According to r2SCAN-L, Ga₄SiGeTe₂ in I-4 has a calculated energy band gap of 0.83 eV.
At the PBEsol level, HgCs₂ClBr₃ in Immm shows a formation energy of -1.41 eV atom⁻¹.
At the optB86b-vdW level, Pd₂WTi₃ in Cmmm (at 4.5 GPa) shows a N(E) within ~0.2 eV of E_F of 0.954 states/eV per atom.
At the r2SCAN level, Zn₃CdS₃Se in R3m shows an average electron effective mass of 0.17 m_e.
At the PBEsol level, Nb3Co2Al3 in P-62m (on the lattice of Nb3Co2In3) shows a lowest optical phonon frequency at Γ (imaginary shown as negative) of 102.9 cm⁻¹.
At the LDA level, L12 Ni₃Ti in Pm-3m shows a N(E) within ~0.2 eV of E_F of 0.469 states/eV per atom and a Fermi-surface average of v_F of 1.999 10⁵ m/s.
According to PET-OMAD-S (machine-learned potential), AgPtScMg in F-43m has a compression modulus of 107 GPa.
At the LDA level, Zn₂Sr₃BaAs₂Sb₂ in Pm shows a formation energy of -0.88 eV atom⁻¹.
At the PBEsol level, K4SiGeP4 in I222 (+1% uniaxial strain along [001]) shows an energy difference ΔE with respect to the unstrained lattice of 0.333 meV per atom and a σ (uniaxial, tension positive) of 0.388 GPa.
At the MS-PBEl level, InSbO₄ in F-43m shows a calculated minimum direct band gap of 1.834 eV.
At the WC level, FeCaO₂ in P4/mmm (on the lattice of CaCuO2) shows a N(E) within ~0.2 eV of E_F of 0.465 states/eV per atom, a Fermi-surface average of v_F of 3.645 10⁵ m/s, a DOS spin polarization near E_F of -59.10 % and a maximum atom-resolved spin moment of 2.636 μB.
According to evGW0@r2SCAN, Al₂Cu₃ScO₆ in P-3m1 has a calculated energy band gap of 3.43 eV.
At the r2SCAN+D3(BJ) level, InScS₃ in P2₁/m (+0.75% uniaxial strain along [010]) shows a V/N of 24.5 A^3/atom.
According to PBEsol, SnZnCo₂ in Fm-3m (remark: without LO-TO splitting) has a highest-frequency Γ mode without LO–TO splitting of 232 cm⁻¹.
According to r2SCAN+rVV10, Y2AgAu3In2 in P-4m2 has a N(E) within ~0.4 eV of E_F of 0.370 states/eV per atom.
According to TPSS, Bi₂O₂Te in I4/mmm (-1.6% biaxial strain in the (001) plane) has a V/N of 20.0 A^3/atom.